{"compound": "OH/4H-SiC(0001) (1 ML, Si on-top sites)", "system": "band of the O-H stretch of weakly hydrogen-bonded OH bonded to Mo and Si (2 modes per cell) at the reacting site after the step O-H* + MoO2Cl2 → O-MoO2Cl* + HCl, 1.0 nm² supercell", "method": "rev-vdW-DF2", "remark": "not checked against measurements; an idealized termination; the product may have lower forms", "IIR per cell (E ⊥ surface) [km/mol]": 17}
{"compound": "Si(100)-(2×1) with the dangling bond of each dimer atom saturated by H", "system": "band of the umbrella of CH3 bonded to C (one mode per cell) at the reacting site after the step Si-H* + Si(nPr)(OMe)3 → Si-Si(nPr)(OMe)2* + MeOH, 1.2 nm² supercell", "method": "rev-vdW-DF2", "remark": "not checked against measurements; the product may have lower forms", "IIR per cell (E ⊥ surface) [km/mol]": 1.2}
{"compound": "amorphous SiO₂ with a surface OH density of 4.1 nm⁻²", "system": "band of the bend of OH bonded to Si (mixed with the motion of the slab's own bonds; Si-O stretch of OH bonded to Si; the 2nd highest in wavenumber of 3 such; one mode per cell) at the reacting site before the step O-H* + SiMe3(OEt) → O-SiMe2(OEt)* + CH4, 1.5 nm² supercell", "method": "DFT-PBEsol", "remark": "not checked against measurements; one small patch, and a learned potential made the glass; less sure, as it couples to atoms that were held", "IIR per cell (E ⊥ surface) [km/mol]": 55}
{"compound": "zinc-blende ZnS(110) with 1 ML of H₂S (one per surface Zn), one-third dissociated into SH and H", "system": "band of the skeletal bend at Mo bonded to Cl, two O and S (one mode per cell) at the reacting site after the step S-H* + MoO2Cl2 → S-MoO2Cl* + HCl, 1.2 nm² supercell", "method": "rev-vdW-DF2", "remark": "not checked against measurements; the product may have lower forms", "IIR per cell (E ⊥ surface) [km/mol]": 0.0}
{"compound": "clean (0001) surface of ruthenium", "system": "band of the bend of CH bonded to two C and N (the higher in wavenumber of 2 such; 2 modes per cell) at the reacting site after the step SiH3(NiPr2) → SiH3* + NiPr2*, 1.0 nm² supercell", "method": "rev-vdW-DF2", "remark": "not checked against measurements; the product may have lower forms", "IIR per cell (E ⊥ surface) [km/mol]": 11}
{"compound": "HfO₂(1̄11) (monoclinic, clean surface)", "system": "band of the Si-O stretch of O bonded to two Hf and Si (mixed with the skeletal bend at Si bonded to three C and O; one mode per cell) at the reacting site after the step SiMe3Cl → SiMe3* + Cl*, 1.3 nm² supercell", "method": "r2SCAN+rVV10", "remark": "not checked against measurements; the product may have lower forms", "IIR per cell (E ⊥ surface) [km/mol]": 180}
{"compound": "amorphous Al₂O₃ with a surface OH density of 7.2 nm⁻²", "system": "band of the symmetric Al-O stretch of OH bonded to two Al (one mode per cell), 1.1 nm² supercell", "method": "DFT-PBEsol", "remark": "not checked against measurements; one small patch, and a learned potential made the glass; less sure, as it couples to atoms that were held; rough, from few k-points", "infrared band strength per cell, summed over the two in-plane axes [km/mol]": 39}
{"compound": "hydroxylated (1̄11) surface of monoclinic ZrO₂ with 4.5 bridging OH groups per nm²", "system": "band of the O-H stretch of weakly hydrogen-bonded OH bonded to Zr (one mode per cell) at the reacting site after the step O-HfCl3* + H2O → O-HfCl2(OH)* + HCl (earlier: HfCl4 binds at O-H and loses Cl as HCl), 1.3 nm² supercell", "method": "r2SCAN+rVV10", "remark": "not checked against measurements; the product may have lower forms", "IIR per cell (E ⊥ surface) [km/mol]": 17}
{"compound": "bare Co(0001)", "system": "band of the antisymmetric C-H stretch of CH2 bonded to C and S (mixed with the antisymmetric C-H stretch of CH3 bonded to C; one mode per cell) at the reacting site after the step EtSH → SEt* + H* (EtSH dissociates at a bond to H), 0.8 nm² cell", "method": "DFT-PBEsol", "remark": "not checked against measurements; the product may have lower forms", "IIR per cell (E ⊥ surface) [km/mol]": 0.0}
{"compound": "Ge(100)-(2×1) with the dangling bond of each dimer atom saturated by H", "system": "band of the Ge-H stretch of GeH bonded to three Ge (one mode per cell) at the reacting site before the step Ge-H* + Hf(NEtMe)4 → Ge-NEtMe* + HfH(NEtMe)3, 1.3 nm² supercell", "method": "r2SCAN+rVV10", "remark": "not checked against measurements", "IIR per cell (E ⊥ surface) [km/mol]": 28}
{"compound": "H/Si₀.₂₅Ge₀.₇₅(001)-(2×1) (covered except at the reacting site)", "system": "band of the symmetric Si-B stretch of BH2 bonded to two Si (one mode per cell) at the reacting site after the step B2H6(g) → BH3* + BH3(g) (at the two atoms of one dimer (bare Si and bare Si)), 2.5 nm² supercell", "method": "DFT-PBEsol", "remark": "not checked against measurements; the product may have lower forms", "IIR per cell (E ⊥ surface) [km/mol]": 0.9}
{"compound": "GaAs(110) with 1 ML OH atop surface Ga and 1 ML H atop surface As (one per site)", "system": "band of the O-H stretch of weakly hydrogen-bonded OH bonded to Ga (one mode per cell) at the reacting site after the step O-H* + SiMe3(NMe2) → O-SiMe3* + HNMe2, 1.4 nm² supercell", "method": "DFT-PBEsol", "remark": "not checked against measurements; the product may have lower forms; rough, from few k-points", "infrared band strength per cell, summed over the two in-plane axes [km/mol]": 140}
{"compound": "amorphous InGaZnO₄ with a surface OH density of 6.9 nm⁻²", "system": "band of the skeletal bend at C bonded to three C and N (mixed with the rock of CH3 bonded to C; the 2nd highest in wavenumber of 3 such; one mode per cell) at the reacting site before the step O-SiH2(NHtBu)* + H2O → O-SiH2(OH)* + tBuNH2 (earlier: SiH2(NHtBu)2 binds at O-H and loses NHtBu as tBuNH2), 1.2 nm² supercell", "method": "rev-vdW-DF2", "remark": "not checked against measurements; one small patch, and a learned potential made the glass", "IIR per cell (E ⊥ surface) [km/mol]": 0.0}
{"compound": "H-passivated Si₀.₅Ge₀.₅(100)-2×1 surface with one H atom per dimer atom", "system": "band of the wag of CH2 bonded to C and N (3 modes per cell) at the reacting site after the step Si-H* + Hf(NEtMe)4 → Si-Hf(NEtMe)3* + HNEtMe, 1.2 nm² supercell", "method": "r2SCAN+rVV10", "remark": "not checked against measurements; one random arrangement of the alloy; the product may have lower forms", "IIR per cell (E ⊥ surface) [km/mol]": 6.3}
{"compound": "clean (111) surface of aluminum", "system": "band of the skeletal bend at C bonded to Al and O (mixed with the skeletal bend at Al bonded to 9 Al and C; motion of the slab's own bonds; one mode per cell) at the reacting site after the step Mo(CO)6 → Mo(CO)5* + CO*, 1.1 nm² supercell", "method": "DFT-PBEsol", "remark": "not checked against measurements; the product may have lower forms", "IIR per cell (E ⊥ surface) [km/mol]": 0.1}
{"compound": "clean (111) surface of iridium", "system": "band of the Ir-H stretch of IrH bonded to 9 Ir (2 modes per cell) at the reacting site after the step H2 → H* + H* (H2 dissociates at a bond to H), 1.0 nm² supercell", "method": "r2SCAN+rVV10", "remark": "not checked against measurements; the product may have lower forms", "IIR per cell (E ⊥ surface) [km/mol]": 0.5}
{"compound": "GaN(101̄0) with 1 ML NH₂ atop surface Ga and 1 ML H atop surface N (one per site)", "system": "band of the wag of NH2 bonded to Ga (4 modes per cell) at the reacting site before the step N-H* + HfCl4 → N-HfCl3* + HCl, 1.0 nm² supercell", "method": "DFT-PBEsol", "remark": "not checked against measurements", "IIR per cell (E ⊥ surface) [km/mol]": 17}
{"compound": "β-Si₃N₄(0001) with 6.0 NH₂/nm² and 6.0 NH/nm²", "system": "band of the scissor of NH2 bonded to Si (mixed with the scissor of NH2 bonded to Hf; 3 modes per cell) at the reacting site before the step N-H* + N-Hf(NH2)3* → (N)2Hf(NH2)2* + NH3 (earlier: HfCl4 binds at N-H and loses Cl as HCl, then NH3 replaces the grafted group's Cl with NH2, releasing HCl (three times)), 1.5 nm² supercell", "method": "rev-vdW-DF2", "remark": "not checked against measurements", "IIR per cell (E ⊥ surface) [km/mol]": 70}
{"compound": "AlN(10-10), with one OH on each top Al and one H on each top N", "system": "band of the N-H stretch of weakly hydrogen-bonded NH bonded to three Al (the higher in wavenumber of 2 such; one mode per cell) at the reacting site after the step O-H* + MoO2Cl2 → O-MoO2Cl* + HCl, 0.9 nm² cell", "method": "DFT-PBEsol", "remark": "not checked against measurements; the product may have lower forms", "IIR per cell (E ⊥ surface) [km/mol]": 52}
{"compound": "hydroxylated (111) facet of bixbyite-structured Y₂O₃ with 3.1 bridged OH groups/nm²", "system": "band of the O-H stretch of OH bonded to three Y (one mode per cell) at the reacting site before the step O-H* + SiMe3(NMe2) → O-SiMe3* + HNMe2, 1.9 nm² supercell", "method": "rev-vdW-DF2", "remark": "not checked against measurements", "IIR per cell (E ⊥ surface) [km/mol]": 6.1}
{"compound": "clean (111) surface of rhodium", "system": "band of the in-plane vibration of H bonded to three Rh (the higher in wavenumber of 2 such; 5 modes per cell) at the reacting site before the step SiH3* → SiH2* + H* (earlier: SiH4 dissociates at its bond to H), 1.0 nm² supercell", "method": "rev-vdW-DF2", "remark": "not checked against measurements; two H had left the Si atom beforehand, which the equation doesn't show", "IIR per cell (E ⊥ surface) [km/mol]": 1.2}